Crystal; Symmetry; Functional; Result
monoclinic BaH₂S₄; P2₁; rev-vdW-DF2; "volumetric mass density 3.07 g/cm3; energy relative to competing phases 49 meV/atom"
monoclinic BaIr₄Sn₂Sb₁₀; C2/m; r2SCAN+rVV10; "modulus of elasticity in shear 71 GPa; elastic modulus 175 GPa"
trigonal lanthanum oxyselenide; P-3m1; HSE06 hybrid DFT; theoretical electronic band gap 3.38 eV
trigonal Mg₁₁CdZn₁₂O₂₄; P-3m1; r2SCAN meta-GGA; high-frequency dielectric constant ε_∞ (r2SCAN) 3.82
BaMgSiO4; P213; r2SCAN meta-GGA; "volumetric mass density 3.77 g/cm3; energy relative to competing phases 70 meV/atom; cohesive energy per atom 5.94 eV per atom"
orthorhombic Y₃GeC; Pnma; DFT (PBEsol); net magnetization 0.00 Bohr magnetons per atom
orthorhombic sodium ferrate; Cmcm; r2SCAN+U+rVV10; net magnetization 0.00 Bohr magnetons per atom
monoclinic ZrTa₅C₆; C2/m; r2SCAN meta-GGA; net magnetization 0.00 Bohr magnetons per atom
trigonal Cu₂B₂O₃I₂; P321; r2SCAN meta-GGA; "volumetric mass density 4.22 g/cm3; cohesive energy per atom 4.93 eV per atom"
tetragonal MnIrAl₂; I4/mmm; r2SCAN meta-GGA; "maximum local magnetic moment 3.34 Bohr magnetons; J_s 0.00 T; magnitude of the spin polarisation of the Fermi-level density of states 0.00 %; energy gain of the FM state over the most stable alternative spin configuration -215 meV per magnetic atom"
monoclinic Cu₃GaAl₁₀O₁₈; C2/m; r2SCAN meta-GGA; "conduction-band density of states effective mass 0.59 m0; hole density-of-states effective mass 12.86 m0; smallest splitting between the lowest and next conduction bands near the conduction band minimum 0.70 eV; effective electron mass m_n* in the direction of lowest mass 0.44 m0; heaviest principal electron mass 0.73 m0; energy separation between the CBM and the opposite-spin conduction band edge 0.00 eV"
monoclinic Sr₉YV₆O₂₆; Pm; r2SCAN+U; mean atomic volume 15.1 Å³/atom